Simulation summary

aqueous [TaO(C2O4)(OH)3]²⁻ (distorted octahedral, singlet, ligand bound by 2 carboxyl O; ligand, in any protonation state: oxalate) was studied in ωB97M-V/SMD//B3LYP-D4 with no outer waters, where its HOMO energy equals -9.755 eV, its lowest unoccupied MO energy (orbital may be spatially diffuse) equals 0.937 eV, its solvation free energy (continuum model) equals -808.6 kJ/mol and its dipole moment about the center of mass equals 8.21 D. [Hg(CH2N5)(OH)(H2O)] in aqueous solution (T-shaped, singlet, ligand bound by 1 ring N; ligand, in any protonation state: 5-aminotetrazolate) was studied in ωB97M-V/SMD//B3LYP-D4 with no outer waters, where its HOMO energy equals -8.930 eV, its lowest unoccupied MO energy (orbital may be spatially diffuse) equals 0.546 eV, its solvation free energy (continuum model) equals -141.3 kJ/mol and its molecular dipole moment equals 13.48 D.